| Compound | Space group | Functional | Result |
|---|---|---|---|
| LaCo2B2 | I4/mmm, tetragonal | PBEsol | e-ph-limited resistivity at 300 K, minimised over current direction 15.36 μΩ cm; ρ_max/ρ_min over crystal directions 1.62; electrical resistivity of a square nanowire 8 nm wide at 300 K 25.6 μΩ cm |
| PbBr2Cl2 | C2/m, monoclinic | HSE06 | calculated E_g 3.0 eV |